Calculated properties

compound & symmetry & theory & remark & CBM effective mass [mₑ] \\
\hline
Mg2BeP2 & P3m1 & GLLB-SC & - & 0.81 \\
Ba$_5$Sb$_2$OSe & No. 123 & TASK & - & 0.31 \\
calcium gold phosphide Ca$_2$AuP & No. 225 & r2SCAN+D3(BJ) & - & 0.16 \\
silver indium bismuth iodide AgIn$_2$BiI$_6$ & No. 146 & PBEsol & - & 0.43 \\
magnesium indium sulfide MgIn$_2$S$_4$ & No. 111 & PBEsol+D3(BJ) & - & 0.21 \\
ordered Mg$_{0.5}$Hg$_{0.5}$O & No. 166 & rev-vdW-DF2 & - & 0.45 \\
Mg$_2$CdZnTe$_2$Se$_2$ & No. 25 & PBEsol & - & 0.13 \\
magnesium cadmium zinc sulfide Mg$_2$CdZnS$_4$ & No. 38 & PBEsol & - & 0.20 \\
RbCd2BO3BrCl & R3 & r2SCAN+D3(BJ) & - & 0.50 \\
FrRbAg$_2$TeSe & No. 12 & HISS & - & 0.15 \\
silver scandium indium telluride Ag$_3$ScIn$_2$Te$_6$ & No. 5 & PBEsol & - & 0.19 \\
cadmium zinc lead oxide CdZnPbO$_4$ & No. 74 & r2SCAN & doubtful: the gap is so narrow that the bands may be inverted & 0.18 \\
barium yttrium silver sulfide BaYAgS$_3$ & No. 63 & PBEsol & - & 0.71 \\
PdTeO$_3$ & No. 11 & r2SCAN+rVV10 & - & 0.64 \\
magnesium bismuth fluoride MgBi$_2$F$_{12}$ & No. 2 & r2SCAN+D3(BJ) & - & 0.96 \\
BaYSe$_2$F & No. 123 & rMGGAC & - & 0.37 \\
Mg2HgZn3O6 & P3m1 & HSE06 & - & 0.35 \\
Cd$_2$Ge$_2$PAs$_3$ & No. 5 & HSE06 & - & 0.05 \\
scandium indium sulfide ScInS$_2$ & No. 166 & r2SCAN & - & 0.86 \\
ZrHfS$_3$Se & No. 156 & r2SCAN+rVV10 & - & 0.69 \\
SnGe$_8$Si$_3$ & No. 25 & r2SCAN & - & 0.28 \\
lithium lanthanum lutetium telluride Li$_2$LaLuTe$_4$ & No. 10 & PBEsol & doubtful & 0.37 \\
SrSi$_4$O$_9$ & No. 5 & r2SCAN & - & 0.59 \\
calcium vanadium oxide Ca$_2$VO$_3$ & No. 71 & PBEsol & doubtful & 1.04 \\
CsHF & No. 12 & r2SCAN & doubtful & 0.77 \\
SrTlClBr$_2$ & No. 11 & PBEsol & - & 0.72 \\
MgHg2Se2Te & Imm2 & TM & doubtful: the gap is so narrow that the bands may be inverted & 0.04 \\
InGaSSe & C2/m & r2SCAN & - & 0.28 \\
ordered Cs$_{0.5}$Rb$_{1.5}$S & No. 115 & HSEsol & - & 0.35 \\
sodium actinium bismuth selenide Na$_2$AcBiSe$_4$ & No. 10 & r2SCAN & doubtful & 0.29 \\
ScAlSi2O7 & C2 & SG4 & - & 1.70 \\
BeHgZn3S5 & R3m & PBEsol & - & 0.18 \\